Calculated properties

At the PBEsol level, HfNbCN (space group P4/mmm) shows a density of 10.97 g/cm³, a mean distance to the nearest neighbour of 2.224 Å, a lattice constant a of 3.182 Å, a lattice constant c of 4.447 Å and a mean distance from the Hf site to its 6 nearest neighbours of 2.241 Å.
According to PBEsol, GeTiO4 (space group P21) has a lattice constant a of 5.695 Å, a lattice constant b of 5.187 Å, a lattice constant c of 7.572 Å, a density of 2.739 g/cm³, a mean distance to the nearest neighbour of 1.764 Å and a β of the conventional cell of 90.31 °.